Calculations on TaScO4 (space group C2/c) with DFT-PBE yield a Debye temperature from elastic constants of 422.6 K.